compound	space group	system	functional	remark	result
Al1 Ni1	Pm-3m	under equibiaxial tensile strain in the (110) plane, relaxed along the normal	r2SCAN	-	d_min(Ni–Al) at peak stress (neighbor pairs of the unstrained lattice) 2.44 Å; length of the longest original Ni–Al bond at the stress maximum 2.77 Å
isolated neutral In–I atom pair	-	lowest state found, referenced to the free atoms	scalar-relativistic LDA	not checked against measurements	interaction energy at a separation of 2.4 Å -3.681 eV
zinc-blende GaAs	F-43m	Li on Ga's site	DD-RSH-CAM	a further charge may be stable	q_max (stable charge states) 0.00 e; lower end of the stable charge-state range -2 e
pre-reactive complex for the oxidative addition reaction Mo(CO)5 + SiH2Cl2 → Mo(SiH2Cl)Cl(CO)5 in the gas phase	-	singlet state	ωB97M-V//ωB97X-D3(BJ)	not checked against measurements	ΔH(298 K) relative to separated reactants -85.5 kJ/mol
Ga2O3 (amorphous)	-	O atom (bonded to 3 Ga; 3.04 Å from the defect) at an O vacancy (charge 0; the missing O was bonded to 3 Ga; nearest metals Ga at 1.5 Å, Ga at 1.7 Å, Ga at 2.0 Å, Ga at 2.8 Å and Ga at 3.1 Å)	HSE06 on r²SCAN geometries	such values missed their lab check; a learned potential made the glass	C_Q(¹⁷O) 6.27 MHz
dissociation of adsorbed AlH(N(CH3)3) into adsorbed AlH and adsorbed N(CH3)3 on Al-terminated RuAl(100)	-	-	RPBE//rev-vdW-DF2	this method puts whole depositions too far uphill	energy change of the surface reaction, each species adsorbed on its own -0.23 eV
electron-induced heterolytic cleavage RuH4 → RuH3⁺ + H⁻ with isomerization of the cation in the gas phase	-	-	B2GP-PLYP-D3(BJ)//ωB97X-D3(BJ)	not checked against measurements	thermochemical threshold at 0 K 10.17 eV
H–Si(111) (one H on each surface Si)	-	ordered monolayer of the alkene C14H25F3 (Si-H* + R-CH=CH2 → Si-CH2CH2R*, R = 12,12,12-trifluorododecyl)	optB88-vdW on rev-vdW-DF2 geometries	this kind of calculation missed its lab check	coverage Γ with the lowest energy per adsorbed molecule (3.13 or 3.91) 3.91 molecules/nm²